Calculated properties

Compound & Symmetry & System & Theory & Remark & Result \\
\hline
hydroxylated monoclinic ZrO2(-111), with 4.5 bridging OH per nm² & - & ordered monolayer of the silanetriol C12H28O3Si (O-H* + R-Si(OH)3 → O-Si(OH)2R* + H2O, R = dodecyl), 2.25 molecules per nm², 1 per cell & optB88-vdW on rev-vdW-DF2 geometries & this kind of calculation missed its lab check; such changes were mostly too negative; the silanes aren't cross-linked; protons moved, so the layer isn't quite the equation's product; includes a rearrangement of the surface & work function shift relative to the uncoated surface, from the vacuum potential step in the absence of band bending -0.64 eV \\
2H-phase MoS2 (P63/mmc) with 2.08% N-for-S substitution (dopant concentration 7.7×10²⁰ cm⁻³) & - & ordered uncharged dopants in a bulk layered crystal, r2SCAN+rVV10-optimized lattice of the undoped material, spin-orbit effects ignored & HSE06 on r2SCAN+rVV10 geometries & not checked against measurements & calculated undoped band-gap energy Eg0 1.489 eV \\
Al & Fm-3m, no. 225 & Br randomly substituted for Al, defect-to-lattice-site ratio 2.9:100, frozen ions, orientationally averaged & PBEsol + Kubo-Greenwood & many defects may have changed form on relaxing & residual electrical resistivity 10.6 μΩ-cm; specific residual resistivity of the defects ρ0/c 3.7 μΩ cm per % of sites \\
SiHCl2 adsorbed on Si-terminated Mo3Si(110) precovered with 5.9 I per nm² & - & 1.35 nm² cell & rev-vdW-DF2 & this method missed its lab check on clean surfaces; an adsorbed state may be short-lived & formation energy relative to HCl(g), SiH4(g) and H2(g) -0.92 eV; ΔE_ads relative to the clean surface (positive = weaker adsorption) 1.93 eV \\
product complex (PC) for AlH2F + H2 → AlH3 + HF (protolysis, gas phase) & - & singlet spin state & PW6B95-D3(BJ)//ωB97X-D3(BJ) & not checked against measurements & ΔH_298 with respect to the isolated reactants 141.0 kJ mol⁻¹ \\
Si4O5N2 on Si(001) & - & O atom (bonded to 2 Si at 1.61 to 1.68 Å with an angle of 119°; 3.2 Å from the defect's centre; 0.6 Å into the Si from the interface) at a Si dangling bond (backed by three Si, a model of the Pb1 centre) with P in place of the Si (charge 0; 0.9 Å into the Si from the interface) in a stack & PBEsol ΔSCF on HSE06 geometries & atoms' shifts narrowly missed their lab check; one small model of the interface & EB(O 1s, with defect) − EB(O 1s, same atom without defect) 0.08 eV; initial-state contribution to the O 1s core-level shift relative to the same atom without the defect 0.08 eV; final-state (screening) contribution to the O 1s binding energy shift relative to the same atom in the defect-free structure 0.00 eV \\
GaN & - & As at an interstitial site (As_i), q = +3, defect density 1×10²⁰ cm⁻³, without phonon-carrier scattering & r2SCAN + T-matrix and Boltzmann transport & this method missed its lab check on dopants that give free carriers; the defect's scattering is probably a little low & ⟨τph-def⁻¹⟩ at 1 THz (IFC perturbation only) 0.41 ns⁻¹; ⟨τph-def⁻¹⟩ at 1.5 THz (IFC perturbation only) 4.7 ns⁻¹; ⟨τph-def⁻¹⟩ at 2 THz (IFC perturbation only) 140 ns⁻¹; ⟨τph-def⁻¹⟩ at 3 THz (IFC perturbation only) 85 ns⁻¹; ⟨τph-def⁻¹⟩ at 4 THz (IFC perturbation only) 140 ns⁻¹; ⟨τph-def⁻¹⟩ at 6 THz (IFC perturbation only) 150 ns⁻¹ \\
lone iridium adatom at an A step on Ir(111) whose edge has cobalt in every second site & - & - & transition-state theory on r2SCAN+rVV10 with PBEsol's prefactor & this method missed its lab check on barriers; the adatom is metastable, as it's lower once it enters or rearranges the surface; the added element's arrangement is assumed; the prefactor is assumed, and may be tenfold off & step-down rate per path via exchange with a step-edge atom at 25 °C 2.3e+09 s⁻¹ \\